First-principles data

Crystal, System, Method, Remark, IR band intensity per simulation cell (electric field along the surface normal) [km/mol]
OH-terminated α-cristobalite SiO2(101) with 4.9 single Si-OH groups per nm², "band of the bend of CH bonded to two C and Ir (the 6th highest in wavenumber of 8 such; one mode per cell) at the reacting site after the step O-H* + Ir(EtCp)(cod) → O-Ir(cod)* + EtCpH (cod = 1,5-cyclooctadiene), cell area 1.6 nm²", r2SCAN+rVV10, not checked against measurements; the product may have lower forms, 7.6